According to r2SCAN, monoclinic TaW2VP4 in C2 has a mean bond length between the V site and its 6 nearest neighbours of 2.433 Å.
At the r2SCAN level, rhombohedral Hf2WAl3 in R-3m (+3% uniaxial deformation along [0001]) shows a mean transverse strain ε_trans of -0.714 %.
According to HISS, Ti2HfNbC4 in P4mm (on the lattice of Ti2TaNbC4) has a calculated energy gap of 0.00 eV.
At the r2SCAN+rVV10 level, hexagonal HfZrAl in P6_3/mmc shows a density of states within about 0.2 eV of the Fermi energy of 0.831 states/eV per atom.
According to PET-OMat-S+D3(BJ) (machine-learned potential), monoclinic Sc2CuAgSe4 in Cm has a ΔH_f of -1.07 eV atom⁻¹.
At the PBEsol level, Al2In2PAs3 in C2/m (+3.6% biaxial strain in the (001) plane) (remark: without LO-TO splitting) shows a highest Γ-point phonon frequency of 252 cm-1.
At the vdW-DF3-opt1 level, Ta3MoW4 in P4/mmm shows a volume of 16.3 Å3/atom.
According to r2SCAN, cubic FeCo2Ga in Fm-3m (+2.4% (001) biaxial strain, out-of-plane dimension fixed) (remark: without LO-TO splitting) has a highest Γ-point phonon frequency of 244 cm-1.
At the r2SCAN+D3(BJ) level, monoclinic AuNO2F6 in P2/m shows a lattice parameter b of 5.519 Å, a mass per unit volume of 4.590 g/cm3, a conventional-cell β of 91.37 degrees, a distance from gold to the closest atom in its first coordination shell of 1.907 Å and a longest Au bond length in the first coordination shell of 1.909 Å.
According to optB88-vdW, tetragonal ordered Ga0.5Al0.5Bi in I-42d has a lowest Γ-point phonon frequency excluding acoustic modes (imaginary reported as negative) of 42.65 cm-1.
According to r2SCAN, orthorhombic InGaAlAs3 in C222_1 has an effective mass of electrons of 0.07 m_e.
According to DD-r2SCANH, orthorhombic cadmium orthostannate ((100)-plane biaxial strain: -1.2%) has a calculated energy gap of 2.93 eV.